Calculated properties

calcium magnesium zinc germanide Ca₂MgZn₄Ge₃ (P4̄m2, no. 115), Mg_Ca⁰ center, pure-element reservoirs, 30-atom supercell; GAM (remark: doubtful: it includes the strain energy of another functional's geometry); E_form: 1.37 eV